Computed values

phonons at Γ and the response to a field (r²SCAN) predicts that B1 lithium chloride has a low-frequency dielectric constant used as input to AMSET of 12.3 and an effective POP energy of 50 meV.